First-principles data

Compound & Space group & Method & Bulk elastic modulus [GPa] \\
\hline
KNa$_{11}$Al$_4$F$_{24}$ & P1 & r2SCAN meta-GGA & 57 \\